First-principles data

reaction CoCp(CO)2(g) + 2/3 Si3H8(g) → CoSi2(s) + CpH(g) + 2 CO(g) + 13/6 H2(g) | rev-vdW-DF2 (remark: this method missed its lab check, putting depositions too far uphill) | electronic reaction energy ΔE_r -0.15 eV | ΔG_rxn (200 °C, each gas at 1 bar) -2.25 eV | ΔG_rxn (300 °C, each gas at 1 bar) -2.65 eV | ΔG_rxn (400 °C, each gas at 1 bar) -3.05 eV
reaction Cu(acac)2(g) + HCOOH(g) → Cu(s) + Hacac(g) + CH3C(CH2)OH(g) + CH2CO(g) + CO2(g), Hacac: acetylacetone (enol), acac: acetylacetonate | RPBE//rev-vdW-DF2 (remark: this method missed its lab check, putting depositions too far uphill) | electronic reaction energy ΔE_r 0.26 eV | ΔG_rxn (200 °C, each gas at 1 bar) -1.43 eV | ΔG_rxn (300 °C, each gas at 1 bar) -1.75 eV | ΔG_rxn (400 °C, each gas at 1 bar) -2.06 eV
reaction NiCp(NO)(g) + 1/2 Si2H6(g) → NiSi(s) + 4/5 CpH(g) + CO(g) + 1/10 H2(g) + NH3(g) | r2SCAN+rVV10//rev-vdW-DF2 (remark: this method missed its lab check, putting depositions too far uphill) | electronic reaction energy ΔE_r -3.12 eV | ΔG_rxn (200 °C, each gas at 1 bar) -3.93 eV | ΔG_rxn (300 °C, each gas at 1 bar) -4.12 eV | ΔG_rxn (400 °C, each gas at 1 bar) -4.31 eV
the reaction Pt(CH2CHCH2)2(g) + 1/2 O2(g) → Pt(s) + 2 CH2CCH2(g) + H2O(g) | RPBE//rev-vdW-DF2 (remark: this method missed its lab check, putting depositions too far uphill) | electronic reaction energy ΔE_r -0.45 eV | ΔG_rxn (200 °C, each gas at 1 bar) -1.83 eV | ΔG_rxn (300 °C, each gas at 1 bar) -2.09 eV | ΔG_rxn (400 °C, each gas at 1 bar) -2.35 eV
reaction Rh(CH2CHCH2)3(g) + Al(CH3)3(g) → RhAl(s) + 5/2 CH3CHCH2(g) + 9/4 C2H4(g) | RPBE//rev-vdW-DF2 (remark: this method missed its lab check, putting depositions too far uphill) | electronic reaction energy ΔE_r -2.68 eV | ΔG_rxn (200 °C, each gas at 1 bar) -4.63 eV | ΔG_rxn (300 °C, each gas at 1 bar) -5.03 eV | ΔG_rxn (400 °C, each gas at 1 bar) -5.42 eV
reaction Co(CH2CHCH2)(CO)3(g) + 1/6 (CH3)2NNH2(g) → Co(s) + 3/2 CH2CCH2(g) + 3/2 CO2(g) + 1/3 HCN(g) | r2SCAN+rVV10//rev-vdW-DF2 (remark: this method missed its lab check, putting depositions too far uphill) | electronic reaction energy ΔE_r 1.43 eV | ΔG_rxn (200 °C, each gas at 1 bar) -0.13 eV | ΔG_rxn (300 °C, each gas at 1 bar) -0.42 eV | ΔG_rxn (400 °C, each gas at 1 bar) -0.71 eV
reaction MoBr4(g) + 3/2 Si2H6(g) → MoSi2(s) + SiBr4(g) + 9/2 H2(g) | RPBE//rev-vdW-DF2 (remark: this method missed its lab check, putting depositions too far uphill) | electronic reaction energy ΔE_r -3.17 eV | ΔG_rxn (200 °C, each gas at 1 bar) -4.42 eV | ΔG_rxn (300 °C, each gas at 1 bar) -4.65 eV | ΔG_rxn (400 °C, each gas at 1 bar) -4.88 eV
reaction Ru(acac)3(g) + Al(CH3)3(g) → RuAl(s) + Hacac(g) + 2 CH3CCC(CH3)O(g) + 3/2 HCHO(g) + 3/2 CH4(g) + 1/2 H2O(g), Hacac: acetylacetone (enol), acac: acetylacetonate | r2SCAN+rVV10//rev-vdW-DF2 (remark: this method missed its lab check, putting depositions too far uphill) | electronic reaction energy ΔE_r 4.05 eV | ΔG_rxn (200 °C, each gas at 1 bar) 0.23 eV | ΔG_rxn (300 °C, each gas at 1 bar) -0.50 eV | ΔG_rxn (400 °C, each gas at 1 bar) -1.22 eV
reaction Zr(N(CH3)2)3Cp(g) + 2 SiHCl3(g) + 3 H2(g) → ZrSi2(s) + 3 CH3NCH2(g) + 5/2 C2H4(g) + 6 HCl(g) | optB88-vdW//rev-vdW-DF2 (remark: this method missed its lab check, putting depositions too far uphill) | electronic reaction energy ΔE_r 8.98 eV | ΔG_rxn (200 °C, each gas at 1 bar) 4.66 eV | ΔG_rxn (300 °C, each gas at 1 bar) 3.80 eV | ΔG_rxn (400 °C, each gas at 1 bar) 2.95 eV
reaction Cu(dmap)2(g) + 3 AlH(CH3)2(g) → CuAl(s) + 2 Al(CH3)3(g) + 2 Hdmap(g) + 1/2 H2(g), Hdmap: 1-dimethylamino-2-propanol, dmap: 1-dimethylamino-2-propoxide | RPBE//rev-vdW-DF2 (remark: this method missed its lab check, putting depositions too far uphill) | electronic reaction energy ΔE_r -3.49 eV | ΔG_rxn (200 °C, each gas at 1 bar) -3.54 eV | ΔG_rxn (300 °C, each gas at 1 bar) -3.60 eV | ΔG_rxn (400 °C, each gas at 1 bar) -3.65 eV
reaction Ni(iPr-dad)2(g) + 2 H2(g) + 2 SiH4(g) → NiSi2(s) + 8 C2H4(g) + 4 NH3(g), iPr-dad: 1,4-diisopropyl-1,4-diazabutadiene | optB88-vdW//rev-vdW-DF2 (remark: this method missed its lab check, putting depositions too far uphill) | electronic reaction energy ΔE_r 2.00 eV | ΔG_rxn (200 °C, each gas at 1 bar) -3.56 eV | ΔG_rxn (300 °C, each gas at 1 bar) -4.78 eV | ΔG_rxn (400 °C, each gas at 1 bar) -5.97 eV
reaction Ir(acac)3(g) + 3/4 B2H6(g) → Ir(s) + 3/2 BH2OC(CH3)(CHC(CH3)(O))(g) + 3 C2H4(g) + 3/2 CO2(g), acac: acetylacetonate | rev-vdW-DF2 (remark: this method missed its lab check, putting depositions too far uphill) | electronic reaction energy ΔE_r -0.38 eV | ΔG_rxn (200 °C, each gas at 1 bar) -3.89 eV | ΔG_rxn (300 °C, each gas at 1 bar) -4.56 eV | ΔG_rxn (400 °C, each gas at 1 bar) -5.23 eV
reaction Ni(CH2CHCH2)Cp(g) + 16 N2O(g) → Ni(s) + 8 CO2(g) + 5 H2(g) + 16 N2(g) | rev-vdW-DF2 (remark: this method missed its lab check, putting depositions too far uphill) | electronic reaction energy ΔE_r -37.17 eV | ΔG_rxn (200 °C, each gas at 1 bar) -46.58 eV | ΔG_rxn (300 °C, each gas at 1 bar) -48.22 eV | ΔG_rxn (400 °C, each gas at 1 bar) -49.91 eV
reaction Ni(Me-amd)2(g) + 11 AlH(CH3)2(g) → NiAl3(s) + 2 Al(Me-amd)(CH3)2(g) + 6 Al(CH3)3(g) + 11/2 H2(g), Me-amd: N,N'-dimethylacetamidinate | rev-vdW-DF2 (remark: this method missed its lab check, putting depositions too far uphill) | electronic reaction energy ΔE_r -10.57 eV | ΔG_rxn (200 °C, each gas at 1 bar) -9.92 eV | ΔG_rxn (300 °C, each gas at 1 bar) -9.86 eV | ΔG_rxn (400 °C, each gas at 1 bar) -9.79 eV
the reaction Rh(C2H4)2Cp(g) + 49/6 O3(g) → Rh(s) + 9 CO2(g) + 13/2 H2O(g) | optB88-vdW//rev-vdW-DF2 (remark: this method missed its lab check, putting depositions too far uphill) | electronic reaction energy ΔE_r -63.08 eV | ΔG_rxn (200 °C, each gas at 1 bar) -66.79 eV | ΔG_rxn (300 °C, each gas at 1 bar) -67.65 eV | ΔG_rxn (400 °C, each gas at 1 bar) -68.49 eV
reaction Sc(N(CH3)2)3(g) + 3 SiH2I2(g) → ScSi(s) + 2 SiHI3(g) + 3 CH3NCH2(g) + 7/2 H2(g) | rev-vdW-DF2 (remark: this method missed its lab check, putting depositions too far uphill) | electronic reaction energy ΔE_r 2.58 eV | ΔG_rxn (200 °C, each gas at 1 bar) -0.60 eV | ΔG_rxn (300 °C, each gas at 1 bar) -1.16 eV | ΔG_rxn (400 °C, each gas at 1 bar) -1.72 eV
reaction MoO2Cl2(g) + 4 CH3OH(g) → Mo(s) + 4 CO(g) + 5 H2(g) + 2 HCl(g) + 2 H2O(g) | rev-vdW-DF2 (remark: this method missed its lab check, putting depositions too far uphill) | electronic reaction energy ΔE_r 6.82 eV | ΔG_rxn (200 °C, each gas at 1 bar) 0.54 eV | ΔG_rxn (300 °C, each gas at 1 bar) -0.47 eV | ΔG_rxn (400 °C, each gas at 1 bar) -1.50 eV
reaction Ta(N(CH3)2)5(g) + (CH3)3CNH2(g) → TaN(s) + CH3C(CH2)CH3(g) + 5/2 C2H2(g) + 5 HCN(g) + 23/2 H2(g) | rev-vdW-DF2 (remark: this method missed its lab check, putting depositions too far uphill) | electronic reaction energy ΔE_r 17.70 eV | ΔG_rxn (200 °C, each gas at 1 bar) 2.61 eV | ΔG_rxn (300 °C, each gas at 1 bar) 0.10 eV | ΔG_rxn (400 °C, each gas at 1 bar) -2.44 eV
reaction 3 HfSi(s) + SiH3CH3(g) → 2 HfSi2(s) + HfC(s) + 3 H2(g) | RPBE//rev-vdW-DF2 (remark: not checked against measurements) | electronic reaction energy ΔE_r 0.70 eV | ΔG_rxn (200 °C, each gas at 1 bar) -0.60 eV | ΔG_rxn (300 °C, each gas at 1 bar) -0.80 eV | ΔG_rxn (400 °C, each gas at 1 bar) -1.00 eV
reaction Ti(N(CH3)2)2Cl2(g) + 3/2 [AlI3]2(g) + 9/2 H2(g) → TiAl(s) + 2 AlCl(g) + HN(CH3)2(g) + CH3NCH2(g) + 9 HI(g) | r2SCAN+rVV10//rev-vdW-DF2 (remark: this method missed its lab check, putting depositions too far uphill) | electronic reaction energy ΔE_r 16.13 eV | ΔG_rxn (200 °C, each gas at 1 bar) 11.34 eV | ΔG_rxn (300 °C, each gas at 1 bar) 10.44 eV | ΔG_rxn (400 °C, each gas at 1 bar) 9.56 eV
reaction Ti(N(CH3)2)4(g) + 3/2 SiH3Cl(g) → TiSi(s) + 1/2 SiHCl3(g) + 4 CH3NCH2(g) + 4 H2(g) | optB88-vdW//rev-vdW-DF2 (remark: this method missed its lab check, putting depositions too far uphill) | electronic reaction energy ΔE_r 5.08 eV | ΔG_rxn (200 °C, each gas at 1 bar) 0.58 eV | ΔG_rxn (300 °C, each gas at 1 bar) -0.20 eV | ΔG_rxn (400 °C, each gas at 1 bar) -0.99 eV
WCl5(g) + 5/4 CH3OH(g) → W(s) + 5/4 CO(g) + 5 HCl(g) | optB88-vdW//rev-vdW-DF2 (remark: this method missed its lab check, putting depositions too far uphill) | electronic reaction energy ΔE_r 2.92 eV | ΔG_rxn (200 °C, each gas at 1 bar) -0.11 eV | ΔG_rxn (300 °C, each gas at 1 bar) -0.63 eV | ΔG_rxn (400 °C, each gas at 1 bar) -1.15 eV
reaction Pt(CH2CHCH2)2(g) → Pt(s) + 7/2 C(s) + 5/2 CH4(g) | RPBE//rev-vdW-DF2 (remark: this method missed its lab check, putting depositions too far uphill) | electronic reaction energy ΔE_r -3.30 eV | ΔG_rxn (200 °C, each gas at 1 bar) -4.12 eV | ΔG_rxn (300 °C, each gas at 1 bar) -4.28 eV | ΔG_rxn (400 °C, each gas at 1 bar) -4.43 eV
reaction Co(tmeda)Cl2(g) + 5/3 Al(CH3)3(g) → CoAl(s) + 2/3 AlCl3(g) + 9/2 C2H4(g) + 2 HCN(g) + 11/2 H2(g), tmeda: tetramethylethylenediamine | rev-vdW-DF2 (remark: this method missed its lab check, putting depositions too far uphill) | electronic reaction energy ΔE_r 5.30 eV | ΔG_rxn (200 °C, each gas at 1 bar) -2.38 eV | ΔG_rxn (300 °C, each gas at 1 bar) -3.68 eV | ΔG_rxn (400 °C, each gas at 1 bar) -4.99 eV